First-principles data

Crystal & Space group & Case & Functional & Maximum long-time d-shell magnetic moment in the paramagnetic phase [μ_B] & Largest unscreened (instantaneous) d-shell local moment [μ_B] \\
\hline
Na4TcO5 & I4 & Mg substituting for Na, 1 in 12 & PBEsol+DMFT & 1.642 & 2.143 \\